Calculated properties

| Crystal | Space group | Case | Theory | Remark | Result |
|---|---|---|---|---|---|
| H at an interstitial site in amorphous InGaZnO4 formed by cooling at 270 K/ps | - | 168-atom sample no. 8 | DD-PBE0 | a learned potential made the glass; not checked against measurements | E_c − E(+1/-1) between the ground-state sites of the two charge states (q = -1: hydride only) -0.43 eV; trap depth below E_C of the (+1/-1) level, with the energetically preferred site taken for each charge 0.09 eV |
| the gas-phase reaction AlCl2(OtBu) → AlCl2 + OtBu | - | - | CCSD(T)//PBE0-D3(BJ) | not checked against measurements | bond dissociation enthalpy at 298 K 487.6 kJ/mol |
| clean InP(110) | - | reaction AsH3(g) → AsH2* + H* (dissociative adsorption; AsH2 goes to the In atom and H to the P atom) at two top atoms that surface each other across a trough (bare In and bare P), 1.47 nm² cell | HSE06-D3(BJ)//r2SCAN+rVV10 | not checked against measurements | adsorption energy E_ads of the reactant (negative = exothermic) -0.80 eV; final-state energy referenced to the separated reactants -0.90 eV |
| Si2N2O (amorphous) | - | one He atom, at one cell's lowest site, centred 2.58 Å from the nearest atom of the undisturbed glass, closest contact He to O 2.60 Å | rev-vdW-DF2 on r2SCAN+rVV10 geometries | not checked against measurements; a learned potential made the glass | gas insertion energy E_ins (w.r.t. the free gas, negative for binding) 0.02 eV |
| free-standing monolayer phosphorene with an Fe adatom | - | - | r2SCAN+rVV10+SOC | depends on the cell's size; the same atoms are lower as another defect; such values missed their lab check | charge-state transition level (0/−) referenced to the VBM 1.31 eV; charge-state transition level (0/−) under the CBM -0.28 eV; defect level ε(0/-1) with respect to the vacuum level -3.88 eV |
| H-transfer step from adsorbed CH3N(CH)CHCN(CH2)CH3 to the Co(0001) surface, CH3N(CH)CHCN(CH2)CH3* → CH3N(C)CHCN(CH2)CH3* + H* | - | - | optB88-vdW//rev-vdW-DF2 | the same calculation in rev-vdW-DF2 missed its lab check | forward activation barrier from the adsorbed reactant 0.60 eV |
| electron-impact fragmentation of RuF(CO) gas into the cation Ru(CO)⁺ and the atomic anion F⁻ | - | - | ωB97M-V//ωB97X-D3(BJ) | not checked against measurements | thermochemical onset at 0 K 8.38 eV |
| gas-phase dissociation SiH2(OiPr) → SiH(OiPr) + H | - | - | r2SCAN-D4//ωB97X-D3(BJ) | not checked against measurements | bond strength (BDE, 0 K) 2.54 eV |
| cubic SnCuLi2 | #216 | - | RPBE + Boltzmann transport with electron-phonon scattering | the same calculation in r2SCAN missed its lab check | ρ_ph(295 K) 8.52 μΩ-cm; λ_mfp at 295 K, from ρλ/ρ_e-ph 13.6 nm |
| amorphous HfO2 with 6.7 OH per 100 Å² of surface | - | reaction O-H* + Hf(OtBu)4 → O-Hf(OtBu)3* + tBuOH (Hf(OtBu)4 = tetrakis(tert-butoxo)hafnium) at a full inhibitor layer of (dimethylamino)trimethylsilane (bound by SiMe3(NMe2) + H* → SiC3H9* + C2H7N; 2.5 per nm²), less one molecule per cell,, 1.19 nm² cell, gas at 10 Pa | transition-state theory on HSE06-D3(BJ)//r2SCAN+rVV10 | not checked against measurements; one patch of a glass that a learned potential made; with estimated vibrations | log10 of the backward rate constant (s⁻¹) at 250 °C 12.0; log10 of the reactive sticking probability at 250 °C -12.7 |
| Si(100)-(2×1) with two H atoms per dimer, one at each end | - | surface Si atom (bonded to H and 2 Si, and to O of the adsorbate; 0.1 Å above the adsorbate-free surface's top heavy atom; one of 2 alike) beside reacted N2O (split into N2 (with no bond to the surface) and O (on Si)), coverage 0.85 per nm² | r2SCAN on r2SCAN+rVV10 geometries | other products may be lower | ground-state QTAIM charge of Si 1.52 e; atoms-in-molecules (AIM) charge on Si with the core vacancy present and its charge counted 0.51 e |
| clean C54 TiSi2(001) surface | - | surface Ti atom (bonded to 7 Si, and to Cl of the adsorbate; 0.1 Å above the adsorbate-free surface's top heavy atom) beside reacted AlMe2Cl (inserted into a surface bond), coverage 0.64 per nm² | r2SCAN+rVV10 | the thin slab distorts; the surface is metastable, as it has a lower form; other products may be lower | smallest bond length d(Ti–Si) 2.55 Å; longest Ti-Si bond distance 2.83 Å; bond length between surface Ti and adsorbate Cl 2.47 Å |